First-principles data

HSE06 run on WMoS2Te2 (space group R3m), point defect Bi_{S} (next to 3 Mo), on 1 of 8 sublattice sites finished: calculated E_LUMO − E_HOMO = 0.000 eV
HSE06 run on SrTi2Nb2O6 (space group P4/mmm), neutral point defect V_{Nb}, 33-atom supercell finished: calculated E_LUMO − E_HOMO = 0.000 eV
HSE06 run on CuAlCl4 (space group I-4), point defect Ti_{Al}, on 1 of 5 sublattice sites finished: calculated E_LUMO − E_HOMO = 2.555 eV, net spin magnetic moment per cell = 1 μ_B, maximum local spin moment = 0.843 μ_B
r2SCAN+D3(BJ) run on BaIrAlO6 (space group P312), neutral Ba interstitial, 54-atom cell finished: calculated E_LUMO − E_HOMO = 0.000 eV
HSE06 run on Sr6CSeCl6 (space group P4/mmm), neutral Cl vacancy (site 1 of 3), 28-atom cell finished: calculated E_LUMO − E_HOMO = 0.117 eV, net spin magnetic moment per cell = 1 μ_B, maximum local spin moment = 0.042 μ_B
HSE06+D3(BJ) run on Sb6Se2Te7 (space group P1), point defect Sn_{Sb} (site 6 of 6), on 1 of 12 sublattice sites finished: calculated E_LUMO − E_HOMO = 0.000 eV
HSE06 run on LaAuBi (space group P63/mmc), neutral Au vacancy, 36-atom cell finished: calculated E_LUMO − E_HOMO = 0.000 eV
HSE06 run on orthorhombic LaGaO3 (space group Pnma), point defect Sr_{La}, on 1 of 8 sublattice sites (remark: doubtful: the run may have ended in a false, metastable or unconverged electronic or spin state) finished: calculated E_LUMO − E_HOMO = 0.000 eV, maximum local spin moment = 0.082 μ_B